When the H-transfer step from adsorbed CH3C(CH2)C(CH3)CH2O to the Ru(10-15) surface, CH3C(CH2)C(CH3)CH2O* → CH3C(CH2)C(CH3)CHO* + H* is calculated with rev-vdW-DF2, the r(C···H) of the scissile bond in the transition structure is 1.38 Å, the modulus of the imaginary harmonic frequency of the transition structure on a rigid slab is 467 cm⁻¹, the net adsorbate charge at the transition state from Bader analysis is -0.64 e and the ZPE correction to E_a,fwd is -0.16 eV.